Computed values

Formula  Symmetry  System  Method  Computed smallest direct gap [eV]  measured
Cd3Hg2SSe4  R3m  -  DFT-HSE06  0.564  -
ZnGeN2  R-3m  on the lattice of ZnSiN2  DFT-HSE06  3.094  unstrained ZnGeN2 (Pna21): band gap = 3.3 eV (approximate value)
zinc monoxide  No. 216  +1.6% (110) biaxial strain  r2SCAN0  3.286  unstrained ZnO (zinc blende, F-43m): band gap = 3.27 eV
Ba3In2O6  No. 139  -  r2SCAN0  3.820  -